First-principles data

We ran rev-vdW-DF2 on a neutral Va_C center in rhombohedral TaNbCN (space group R3m) (simulation box of 28 atoms) and found that its density of states within about 0.4 eV of the Fermi level is 0.354 states/eV per atom.
We ran PBE+D3(BJ) on a Br_S center (site 2 of 4) in hexagonal Mo3VS8 (space group P-6m2) (x_Br = 4.17%) and found that its net spin moment of the cell is 0.001 μB and its largest spin moment on one atom is 0.000 μB.
When the (110) surface of LiMgPtSn (space group F-43m) (4.5 Å film) is calculated with GGA-PBEsol, the surface energy is 1.0 J/m².
When the (11-20) facet of rhombohedral ordered CdS0.5Se0.5 (space group R-3m) (d_slab = 4.0 Å) is calculated with GGA-PBE, the ionization energy is 5.4 eV.
When a neutral I vacancy (4-fold site) in BaI2 (space group P31m) (27-atom cell) is calculated with GGA-PBE, the net spin moment of the cell is 1 μB and the largest spin moment on one atom is 0.025 μB.
Experimentally, SiC (6H, P63mc) has an electron affinity of 3.8 eV. When the (100) facet of orthorhombic SiC (space group Ama2) (d_slab = 8.6 Å) is calculated with GGA-PBEsol, the electron affinity is 5.0 eV.
We ran PBEsol+D3(BJ) on a Sn_Ga center in tetragonal ordered Ga0.5Al0.5Bi (space group P-4m2) (1/8 substitution) (remark: doubtful: it includes the strain energy of another functional's geometry) and found that its substitution energy is 0.3 eV.
We ran GGA-PBE on a neutral Sn vacancy in KRbSn2O3 (space group R-3m) (28-atom cell) (remark: doubtful: the moment doesn't fit the electron count, so bands are partly filled on this k-mesh) and found that its net spin moment of the cell is 1.033 μB and its largest spin moment on one atom is 0.061 μB.
When a Ba_Y center in orthorhombic YScInN3 (space group Imm2) (1/5 substitution) is calculated with LDA (remark: doubtful: it includes the strain energy of another functional's geometry), the substitution energy is 5.7 eV.
When the (010) surface of Hg2ZnTe3 (space group Imm2) (13.8 Å film) is calculated with GGA-PBE, the surface energy is 0.1 J/m².
When a slab model of the (100) surface of TaTiSi2 (slab thickness of about 10 Å, indexed in the ordered cell, Ti atoms nearest the surface replaced with Zr) is calculated with r²SCAN, the work function is 3.8 eV.
When bulk MgTe (β, wurtzite, P63mc) is measured, the band gap is 3.49 eV (direct). We ran LDA on the (10-10) surface of wurtzite MgTe (space group P63mc) (12.0 Å film) and found that its calculated band gap is 2.3 eV.
We ran GGA-PBEsol on hexagonal ZnSnN2 (space group P-6m2) and found that its calculated band gap is 0.0 eV.
When the (11-20) surface of Ga2InSb3 (space group P3m1) (8.8 Å film) is calculated with GGA-PBEsol, the electron affinity is 4.0 eV.
When monoclinic IrSe2 (space group C2/m) is calculated with r2SCAN+rVV10 (remark: doubtful: it includes the strain energy of another functional's geometry), the formation energy is -0.4 eV per atom.
When a sheet of Al2TeSe is calculated with rSCAN (remark: doubtful), the ionization energy is 5.4 eV.